Formula & System & Method & Remark & log₁₀ of the uptake selectivity ratio, oxidized Co over SiO$_{2}$, at 150 °C & log₁₀ of the uptake selectivity ratio, oxidized Co over SiO$_{2}$, at 250 °C & log₁₀ of the uptake selectivity ratio, oxidized Co over SiO$_{2}$, at 350 °C \\
\hline
wurtzite CoO(0001) with 5.7 bridging OH per nm² (a model of cobalt's native oxide) versus amorphous SiO2 with 4.1 OH per nm² & initial uptake of HfCl4 after the inhibitor aniline (100 Pa; a full layer wherever it stays), precursor partial pressure 10 Pa & transition-state theory on HSE06-D3(BJ)//r2SCAN+rVV10 (no better than guessing on published processes) & r2SCAN+rVV10 missed its lab check on sticking probabilities; first steps on ideal surfaces, not a film's selectivity; one patch of a glass that a learned potential made; the slab has a lower form; this approach missed its lab check on selectivity; uptake on oxidised Co may be too high & 0.0 & 0.0 & 0.0 \\